formula  theory  remark  result
gas-phase reaction NiCl2(NH2Me) → NiCl2 + MeNH2  PBE0-D3(BJ)  this method missed its lab check  bond strength as the dissociation enthalpy at T = 298 K 131.5 kJ mol⁻¹; entropy of reaction at 298 K and 1 bar 132 J/(mol K)
gas-phase reaction AlH2(SiMe3) → AlH2 + SiMe3  ωB97M-V//PBE0-D3(BJ)  not checked against measurements  bond strength as the dissociation enthalpy at T = 298 K 291.8 kJ mol⁻¹; Gibbs free energy change of the reaction at 298 K and 1 bar 249 kJ mol⁻¹; Gibbs free energy change of the reaction at 500 K and 1 bar 219 kJ mol⁻¹; Gibbs free energy change of the reaction at 700 K and 1 bar 190 kJ mol⁻¹
gas-phase reaction Si(NMe2)2(OiPr)2 → Si(NMe2)(OiPr)2 + NMe2  CCSD(T)//PBE0-D3(BJ)  not checked against measurements  bond strength as the dissociation enthalpy at T = 298 K 433.9 kJ mol⁻¹
gas-phase reaction TaF4(OH) → TaF3(OH) + F  CCSD(T)//PBE0-D3(BJ)  -  bond strength as the dissociation enthalpy at T = 298 K 587.0 kJ mol⁻¹